formula & symmetry & theory & result \\
\hline
MnTiTeO$_{6}$ & P$\bar{3}$1c & r²SCAN+U & main component V$_{zz}$ of the EFG tensor at Mn 0.022 ×10²¹ V/m²; Mn-site field-gradient asymmetry parameter 0.00; absolute value of the nuclear quadrupole coupling constant of manganese 0.177 MHz; highest nuclear quadrupole resonance frequency of manganese 0.053 MHz; main component V$_{zz}$ of the EFG tensor at Ti 2.87 ×10²¹ V/m²; Ti-site field-gradient asymmetry parameter 0.00 \\
CaPdZn4 & F-43m & DFT (r2SCAN) & main component V$_{zz}$ of the EFG tensor at Ca 0.00 ×10²¹ V/m²; main component V$_{zz}$ of the EFG tensor at Pd 0.00 ×10²¹ V/m²; main component V$_{zz}$ of the EFG tensor at Zn -1.85 ×10²¹ V/m²; Zn-site field-gradient asymmetry parameter 0.00; absolute value of the nuclear quadrupole coupling constant of zinc 5.45 MHz; highest nuclear quadrupole resonance frequency of zinc 1.63 MHz \\
YTiBO$_{5}$ & C2/c & DFT (r2SCAN) & main component V$_{zz}$ of the EFG tensor at B 0.11 ×10²¹ V/m²; B-site field-gradient asymmetry parameter 0.26; absolute value of the nuclear quadrupole coupling constant of boron 0.108 MHz; highest nuclear quadrupole resonance frequency of boron 0.055 MHz \\
TiMo2B2 & P4/mbm & DFT (r2SCAN) & main component V$_{zz}$ of the EFG tensor at Ti -1.62 ×10²¹ V/m²; Ti-site field-gradient asymmetry parameter 0.00; absolute value of the nuclear quadrupole coupling constant of titanium 9.67 MHz; highest nuclear quadrupole resonance frequency of titanium 2.07 MHz; main component V$_{zz}$ of the EFG tensor at Mo -1.52 ×10²¹ V/m²; Mo-site field-gradient asymmetry parameter 0.06 \\
SrYMg$_{2}$ & P4/mmm & DFT (r2SCAN) & main component V$_{zz}$ of the EFG tensor at Sr -2.98 ×10²¹ V/m²; Sr-site field-gradient asymmetry parameter 0.00; absolute value of the nuclear quadrupole coupling constant of strontium 21.9 MHz; highest nuclear quadrupole resonance frequency of strontium 3.66 MHz; main component V$_{zz}$ of the EFG tensor at Y 4.86 ×10²¹ V/m²; Y-site field-gradient asymmetry parameter 0.00 \\
Ag$_{3}$TeSe & R32 & DFT (r2SCAN) & main component V$_{zz}$ of the EFG tensor at Ag 4.46 ×10²¹ V/m²; Ag-site field-gradient asymmetry parameter 0.09; main component V$_{zz}$ of the EFG tensor at Te 46.4 ×10²¹ V/m²; Te-site field-gradient asymmetry parameter 0.00; main component V$_{zz}$ of the EFG tensor at Se 12.3 ×10²¹ V/m²; Se-site field-gradient asymmetry parameter 0.00 \\
KSrInAs$_{2}$ & C2/m & r²SCAN+rVV10 & main component V$_{zz}$ of the EFG tensor at K -2.29 ×10²¹ V/m²; K-site field-gradient asymmetry parameter 0.77; absolute value of the nuclear quadrupole coupling constant of potassium 3.33 MHz; highest nuclear quadrupole resonance frequency of potassium 1.83 MHz; main component V$_{zz}$ of the EFG tensor at Sr 6.84 ×10²¹ V/m²; Sr-site field-gradient asymmetry parameter 0.04 \\
Cu$_{5}$NiS$_{4}$ & Pmmn & DFT (r2SCAN) & main component V$_{zz}$ of the EFG tensor at Ni 3.05 ×10²¹ V/m²; Ni-site field-gradient asymmetry parameter 0.27; absolute value of the nuclear quadrupole coupling constant of nickel 12.0 MHz; highest nuclear quadrupole resonance frequency of nickel 6.05 MHz \\
PaOBr$_{3}$ & C2/m & r²SCAN+rVV10 & main component V$_{zz}$ of the EFG tensor at Pa -29.3 ×10²¹ V/m²; Pa-site field-gradient asymmetry parameter 0.44; main component V$_{zz}$ of the EFG tensor at O 0.21 ×10²¹ V/m²; O-site field-gradient asymmetry parameter 1; absolute value of the nuclear quadrupole coupling constant of oxygen 0.129 MHz; highest nuclear quadrupole resonance frequency of oxygen 0.034 MHz \\
Sc$_{3}$TaAl$_{8}$ & R3m & DFT (r2SCAN) & main component V$_{zz}$ of the EFG tensor at Ta -0.02 ×10²¹ V/m² \\
Ta3WB4 & Amm2 & DFT (r2SCAN) & main component V$_{zz}$ of the EFG tensor at W 10.3 ×10²¹ V/m²; W-site field-gradient asymmetry parameter 0.08 \\
Cs$_{2}$RbRh$_{3}$F$_{12}$ & R$\bar{3}$m & DFT (r2SCAN) & main component V$_{zz}$ of the EFG tensor at Cs -6.67 ×10²¹ V/m²; Cs-site field-gradient asymmetry parameter 0.00; absolute value of the nuclear quadrupole coupling constant of cesium 0.553 MHz; highest nuclear quadrupole resonance frequency of cesium 0.118 MHz; main component V$_{zz}$ of the EFG tensor at Rb 4.02 ×10²¹ V/m²; Rb-site field-gradient asymmetry parameter 0.00 \\
Cs2UBr2Cl4 & I4/mmm & r²SCAN+U & main component V$_{zz}$ of the EFG tensor at Cs 1.34 ×10²¹ V/m²; Cs-site field-gradient asymmetry parameter 0.00; absolute value of the nuclear quadrupole coupling constant of cesium 0.112 MHz; highest nuclear quadrupole resonance frequency of cesium 0.024 MHz; main component V$_{zz}$ of the EFG tensor at Br 6.00 ×10²¹ V/m²; Br-site field-gradient asymmetry parameter 0.00 \\
MoMn$_{3}$N & Pm$\bar{3}$m & DFT (r2SCAN) & main component V$_{zz}$ of the EFG tensor at Mo 1.50 ×10²¹ V/m²; Mo-site field-gradient asymmetry parameter 0.00; absolute value of the nuclear quadrupole coupling constant of molybdenum 0.800 MHz; highest nuclear quadrupole resonance frequency of molybdenum 0.240 MHz; main component V$_{zz}$ of the EFG tensor at Mn -3.13 ×10²¹ V/m²; Mn-site field-gradient asymmetry parameter 0.00 \\
Ba$_{6}$Bi$_{2}$PN & P2$_{1}$/c & r²SCAN+rVV10 & main component V$_{zz}$ of the EFG tensor at N 0.33 ×10²¹ V/m²; N-site field-gradient asymmetry parameter 0.45; absolute value of the nuclear quadrupole coupling constant of nitrogen 0.161 MHz; highest nuclear quadrupole resonance frequency of nitrogen 0.139 MHz \\
orthorhombic GaKCs$_{2}$P$_{2}$ & Ibam, orthorhombic & r²SCAN+rVV10 & main component V$_{zz}$ of the EFG tensor at P -6.34 ×10²¹ V/m²; P-site field-gradient asymmetry parameter 0.31 \\
Mg$_{4}$In$_{5}$Bi$_{2}$ & P$\bar{1}$ & DFT (r2SCAN) & main component V$_{zz}$ of the EFG tensor at Bi 40.0 ×10²¹ V/m²; Bi-site field-gradient asymmetry parameter 0.78; absolute value of the nuclear quadrupole coupling constant of bismuth 408 MHz; highest nuclear quadrupole resonance frequency of bismuth 64.5 MHz \\
TlOBr & Pmmn & r²SCAN+rVV10 & main component V$_{zz}$ of the EFG tensor at Tl -11.8 ×10²¹ V/m²; Tl-site field-gradient asymmetry parameter 0.63; main component V$_{zz}$ of the EFG tensor at Br -29.1 ×10²¹ V/m²; Br-site field-gradient asymmetry parameter 0.00; absolute value of the nuclear quadrupole coupling constant of bromine 217 MHz; highest nuclear quadrupole resonance frequency of bromine 108 MHz \\
Sc2Ru5GeB2 & P4/mbm & DFT (r2SCAN) & main component V$_{zz}$ of the EFG tensor at Sc -2.90 ×10²¹ V/m²; Sc-site field-gradient asymmetry parameter 0.61; absolute value of the nuclear quadrupole coupling constant of scandium 15.4 MHz; highest nuclear quadrupole resonance frequency of scandium 3.18 MHz; main component V$_{zz}$ of the EFG tensor at Ge 7.74 ×10²¹ V/m²; Ge-site field-gradient asymmetry parameter 0.00 \\
BaCa$_{3}$Pt & I4mm & r²SCAN+rVV10 & main component V$_{zz}$ of the EFG tensor at Ba -1.63 ×10²¹ V/m²; Ba-site field-gradient asymmetry parameter 0.00; absolute value of the nuclear quadrupole coupling constant of barium 9.27 MHz; highest nuclear quadrupole resonance frequency of barium 4.64 MHz \\
BaTa$_{2}$Nb$_{2}$O$_{6}$ & P4/mmm & DFT (r2SCAN) & main component V$_{zz}$ of the EFG tensor at Ba 0.36 ×10²¹ V/m²; Ba-site field-gradient asymmetry parameter 0.00; absolute value of the nuclear quadrupole coupling constant of barium 2.07 MHz; highest nuclear quadrupole resonance frequency of barium 1.04 MHz; main component V$_{zz}$ of the EFG tensor at Ta -22.6 ×10²¹ V/m²; Ta-site field-gradient asymmetry parameter 0.00 \\
Mg4In2Sn3 & P-1 & DFT (r2SCAN) & main component V$_{zz}$ of the EFG tensor at In 6.58 ×10²¹ V/m²; In-site field-gradient asymmetry parameter 0.87; absolute value of the nuclear quadrupole coupling constant of indium 123 MHz; highest nuclear quadrupole resonance frequency of indium 19.2 MHz \\
Rb$_{2}$Cd$_{2}$Si$_{2}$O$_{7}$ & P$\bar{3}$1m & DFT (r2SCAN) & main component V$_{zz}$ of the EFG tensor at Si 4.09 ×10²¹ V/m²; Si-site field-gradient asymmetry parameter 0.00 \\
SnVO$_{2}$ & C2/m & r²SCAN+U & main component V$_{zz}$ of the EFG tensor at O 2.73 ×10²¹ V/m²; O-site field-gradient asymmetry parameter 0.41; absolute value of the nuclear quadrupole coupling constant of oxygen 1.69 MHz; highest nuclear quadrupole resonance frequency of oxygen 0.492 MHz \\
Sr$_{2}$MgAl & P4/mmm & DFT (r2SCAN) & main component V$_{zz}$ of the EFG tensor at Sr -0.26 ×10²¹ V/m²; Sr-site field-gradient asymmetry parameter 0.00; absolute value of the nuclear quadrupole coupling constant of strontium 1.90 MHz; highest nuclear quadrupole resonance frequency of strontium 0.317 MHz; main component V$_{zz}$ of the EFG tensor at Mg 0.27 ×10²¹ V/m²; Mg-site field-gradient asymmetry parameter 0.00 \\
KMn4(PO4)3 & Pnma & r²SCAN+U & main component V$_{zz}$ of the EFG tensor at K 2.31 ×10²¹ V/m²; K-site field-gradient asymmetry parameter 0.01; absolute value of the nuclear quadrupole coupling constant of potassium 3.37 MHz; highest nuclear quadrupole resonance frequency of potassium 1.69 MHz \\
CuBr & P6$_{3}$/mmc & DFT (r2SCAN) & main component V$_{zz}$ of the EFG tensor at Cu 8.46 ×10²¹ V/m²; Cu-site field-gradient asymmetry parameter 0.00; absolute value of the nuclear quadrupole coupling constant of copper 45.0 MHz; highest nuclear quadrupole resonance frequency of copper 22.5 MHz; main component V$_{zz}$ of the EFG tensor at Br -26.2 ×10²¹ V/m²; Br-site field-gradient asymmetry parameter 0.00 \\
HoCoSi$_{2}$ & Cmcm & DFT (r2SCAN) & main component V$_{zz}$ of the EFG tensor at Co -0.64 ×10²¹ V/m²; Co-site field-gradient asymmetry parameter 0.49; absolute value of the nuclear quadrupole coupling constant of cobalt 6.47 MHz; highest nuclear quadrupole resonance frequency of cobalt 1.35 MHz \\
TmZnGa & P63/mmc & DFT (r2SCAN) & main component V$_{zz}$ of the EFG tensor at Zn 6.91 ×10²¹ V/m²; Zn-site field-gradient asymmetry parameter 0.00; absolute value of the nuclear quadrupole coupling constant of zinc 20.4 MHz; highest nuclear quadrupole resonance frequency of zinc 6.12 MHz; main component V$_{zz}$ of the EFG tensor at Ga 4.52 ×10²¹ V/m²; Ga-site field-gradient asymmetry parameter 0.00 \\
Au$_{6}$ZnGa$_{2}$ & C2/m & DFT (r2SCAN) & main component V$_{zz}$ of the EFG tensor at Zn 2.78 ×10²¹ V/m²; Zn-site field-gradient asymmetry parameter 0.61; absolute value of the nuclear quadrupole coupling constant of zinc 8.20 MHz; highest nuclear quadrupole resonance frequency of zinc 2.31 MHz; main component V$_{zz}$ of the EFG tensor at Ga 5.33 ×10²¹ V/m²; Ga-site field-gradient asymmetry parameter 0.33 \\
Pd8GeSb2 & Immm & DFT (r2SCAN) & main component V$_{zz}$ of the EFG tensor at Ge 7.26 ×10²¹ V/m²; Ge-site field-gradient asymmetry parameter 0.85; absolute value of the nuclear quadrupole coupling constant of germanium 34.4 MHz; highest nuclear quadrupole resonance frequency of germanium 5.39 MHz; main component V$_{zz}$ of the EFG tensor at Sb 4.91 ×10²¹ V/m²; Sb-site field-gradient asymmetry parameter 0.79 \\
Y$_{4}$RuSb & C2/c & DFT (r2SCAN) & main component V$_{zz}$ of the EFG tensor at Ru -9.70 ×10²¹ V/m²; Ru-site field-gradient asymmetry parameter 0.35; absolute value of the nuclear quadrupole coupling constant of ruthenium 108 MHz; highest nuclear quadrupole resonance frequency of ruthenium 31.6 MHz; main component V$_{zz}$ of the EFG tensor at Sb 10.4 ×10²¹ V/m²; Sb-site field-gradient asymmetry parameter 0.16 \\